When a Be_C-O_C pair in cubic diamond (carbon) (charge +1, spin 1/2, about Cs symmetry, nucleus: C with 4 C at 1.53 to 1.56 Å, 2.42 Å from the atom with the most spin, mean of 2 alike) is calculated with hybrid DFT (HSE06), the isotropic HFCC for ¹³C is 15.9 MHz, the ¹³C anisotropic hyperfine parameter b (A∥ = a + 2b) is 5.27 MHz, the Voronoi spin population of the atom is 0.036 electrons, the local s-channel spin population (PAW-sphere projection) is 0.003 electrons and the p-orbital spin population in the atom's PAW sphere is 0.026 electrons. When a Ti_Si-N_i pair in 4H-carborundum (4H polytype, charge +2, spin 1/2, on the quasi-cubic site of Si, about Cs symmetry, nucleus: C with 4 Si at 1.83 to 1.89 Å, 2.69 Å from the atom with the most spin, mean of 2 alike) is calculated with r2SCAN on HSE06 geometries (remark: in a test radical the isotropic part was over 25% off the all-electron value), the isotropic HFCC for ¹³C is 11.7 MHz and the ¹³C anisotropic hyperfine parameter b (A∥ = a + 2b) is 2.46 MHz.